Computed values

[harmonic transition-state theory on RPBE//rev-vdW-DF2] reaction RuCp2* → Ru(Cp)* + (Cp)* on Ru(0001) precovered with 10.1 O per nm², 1.59 nm² cell (remark: includes a transfer of charge that depends on the cell, and is probably overstated; DFT didn't follow the whole path; may be too fast, as any rise to the separated fragments isn't counted): log10 of the forward rate constant in s⁻¹ (200 °C) = -17.2, log10 of the forward rate constant in s⁻¹ (300 °C) = -11.9, log10 of the forward rate constant in s⁻¹ (400 °C) = -8.2
[optB88-vdW//r2SCAN+rVV10] bare tungsten(110), reaction [C4H10O3P]* + Mo(CO)6 → [C4H10O3P]Mo(CO)5* + CO at a full inhibitor layer of butylphosphonic acid (bound by BuPO3H2 → PC4H10O3* + ½ H2; 5.4 per nm²), less one molecule per cell,, 1.48 nm² cell (remark: not checked against measurements; the reference layer relaxed to a lower form; the separated products may be too high): reaction energy (from the separated reactants to the separated products) = 1.43 eV